compound, space group, system, theory, remark, result
aqueous reaction with reactants NH2OH and SiF2(OH)(OSiH3) and products SiF2(OH)(ONH2) and SiH3(OH), -, "non-ionized species at 1 mol·L⁻¹ in pure water, solvent not modeled explicitly", LC-ωPBE-D3(BJ)/SMD//B3LYP-D4, checked against only a few measurements, ΔG_rxn at 25 °C 24.6 kJ mol⁻¹
alpha-quartz SiO2, P3221, "interstitial O, charge 0", r2SCAN, -, q_Bader(Si) for one atom 3.6 Å from the defect center 3.23 e; q_Bader(O) averaged over 2 atoms 3.8 Å from the defect center -1.60 e; q_Bader(Si) for one atom 4.3 Å from the defect center 3.23 e
"HfCl4 on a Ge(100)-(2×1) slab whose dimers each hold one OH and one H, with all OH on the same side of the row", -, "coverage 0.78 per nm², reacted: split into HfOHCl3 (with OH from the surface, on O) and Cl (on Ge), 1 Hf-Cl bond opened", RPBE-D3//r²SCAN+rVV10, not checked against measurements; other products may be lower, reactive adsorption energy from the gas (negative if exothermic) -1.49 eV
an interstitial O2 molecule in amorphous InGaZnO4 (cooled at 3 K/ps), -, "at a site beside a void where it rests at charge 0 as a triplet O2 molecule, with O bonded to Zn at 2.43 Å, and O bonded to no metal, Fermi level at the conduction band minimum, against O2 gas", HSE06, "a learned potential made the glass; not checked against measurements, and a related check on crystals missed; without dispersion; one site in one model", formation energy in charge state -1 0.40 eV; formation energy in charge state -2 -0.18 eV
Al3Sc, Pm-3m, "Ar trapped at a vacancy of Sc, Ar next to 12 Al", r²SCAN+rVV10 on rescaled r²SCAN geometries, "not checked against measurements; the small cell strains the interstitial, raising its energy", "binding energy of interstitial argon to the vacancy excluding ZPE (positive for attraction) 4.04 eV; zero-point-corrected vacancy binding energy E_bind of interstitial Ar (ZPE from r2SCAN, positive when binding is favorable) 4.03 eV"
unsupported 3-cation-layer ZrO2 (010) slab cleaved from the monoclinic P21/c phase, -, without adsorbed species, r²SCAN+rVV10, not checked against measurements; it may have no barrier to the lower form; only metastable, "average net cation charge from Bader analysis in cation layer 1 from the surface, mean of both surfaces 2.58 e; average net cation charge from Bader analysis in cation layer 2 from the surface, mean of both surfaces 2.66 e"
amorphous gallium zinc oxide (5:1 Ga:Zn) with one O replaced by N, -, "O position with first-shell Ga at 1.81, 1.84 Å and Zn at 2.08 Å in the undefected host, E_F at the CB minimum, (1/2)N2 and (1/2)O2 as energy references", HISS, "a learned potential made the glass; not checked against measurements, and a related check on crystals missed; a single hole may be bound too weakly; one site in one model", formation energy in charge state 0 4.78 eV
SiCl2F2 adsorbed on Si-terminated NiSi2(111), -, -, optB88-vdW//rev-vdW-DF2, the same calculation in rev-vdW-DF2 missed its lab check on binding energies, harmonic free energy of adsorption at 10 Pa and 200 °C 0.78 eV; harmonic free energy of adsorption at 10 Pa and 300 °C 1.02 eV; harmonic free energy of adsorption at 10 Pa and 400 °C 1.25 eV
Ta in place of one Si atom 4.5 Å below the Si-terminated hexagonal MoSi2(10-11) surface, -, -, RPBE on rescaled rev-vdW-DF2 geometries, the same calculation in rev-vdW-DF2 missed its lab check on pure metals, "substitution energy E_sub (Ta on the Si site, elemental solid reference states) 1.70 eV"
AlNi, Pm-3m, Ag dopant on a Ni site, LAK + defect scattering theory, not checked against measurements; may not be converged with the cell's size, residual resistivity per atomic percent in the dilute limit 1.00 μΩ cm per at.%
H–acac bond cleavage in adsorbed Hacac to give acac* and H* on the (111) face of Rh, -, "Hacac: acetylacetone (enol), acac: acetylacetonate", optB88-vdW//rev-vdW-DF2, not checked against measurements, reaction energy with each species adsorbed separately -0.11 eV
SbH3 adsorbate on a hydroxylated α-Al2O3(0001) surface with a bridging OH coverage of 15.3 per nm², -, "adsorbed without dissociation, 0.73/nm²", ωB97M-V//r²SCAN+rVV10, not checked against measurements, E_ad (negative values indicate attraction to the surface) -0.44 eV
gas-phase dissociative electron attachment e⁻ + Si(iBu)F2 → Si(iBu)F + F⁻, -, -, CCSD(T)//ωB97X-D3(BJ), not checked against measurements, minimum energy thermochemically required for the reaction at 0 K 1.81 eV
"Co (0001), bare", -, "reaction HfCp(NMe2)3 → C11H22HfN3* + H* (by C-H scission; HfCp(NMe2)3 = (cyclopentadienyl)tris(dimethylamido)hafnium), 0.84 nm² supercell", r²SCAN+rVV10, crowded by its periodic images, C–H separation at the saddle point for the bond that breaks 1.58 Å; minimum possible magnitude of the transition state's imaginary frequency 872 cm-1; ΔZPE‡ relative to the separated reactants -0.22 eV
AlNTi2, P63/mmc, "H interstitial, most stable site without zero-point energy, H next to 1 Al and 3 Ti, H taken from H2 gas", r2SCAN, not checked against measurements, solution energy without ZPE correction 0.02 eV
2H-MoS2, P63/mmc, N interstitial, r²SCAN+rVV10, the spin is unsure; a lower state may be missing, "unpaired electron count at charge 0 1; unpaired electron count at charge -1 0.0; N site-projected magnetic moment inside the PAW augmentation sphere, defect charge 0 0.03 μB"